DFT results

- acetic acid adsorbed on Si(100)-(2×1), with one F on each dimer atom, adsorbed as the whole molecule, 0.85 per square nanometre: r2SCAN+rVV10 (remark: at best metastable, as a reacted form is lower in r2SCAN+rVV10) substrate deformation energy E<sub>def</sub>,sub 0.10 eV, distortion energy of the adsorbate, E<sub>dist</sub>,ads 0.06 eV, adsorbate-surface interaction energy E<sub>int</sub> at the adsorbed geometry -0.94 eV, nonlocal correlation contribution to the adsorption energy (dispersion) -0.22 eV
- Sn(NMe2)4 adsorbed on α-cristobalite SiO2(101) with 4.9 Si-CH3 per nm², coverage 0.61 per nm², intact: r2SCAN+rVV10 (remark: at best metastable, as a reacted form is lower in r2SCAN+rVV10) substrate deformation energy E<sub>def</sub>,sub 0.09 eV, distortion energy of the adsorbate, E<sub>dist</sub>,ads 0.05 eV, adsorbate-surface interaction energy E<sub>int</sub> at the adsorbed geometry -0.71 eV, nonlocal correlation contribution to the adsorption energy (dispersion) -0.55 eV
- GaMe3 adsorbed on amorphous HfO2 with 6.7 F per nm², adsorbed as the whole molecule, 0.84 per square nanometre: r2SCAN+rVV10 (remark: one small patch, and a learned potential made the glass; the surface is metastable, as it has a lower form) substrate deformation energy E<sub>def</sub>,sub 0.26 eV, distortion energy of the adsorbate, E<sub>dist</sub>,ads 0.43 eV, adsorbate-surface interaction energy E<sub>int</sub> at the adsorbed geometry -1.96 eV, nonlocal correlation contribution to the adsorption energy (dispersion) -0.52 eV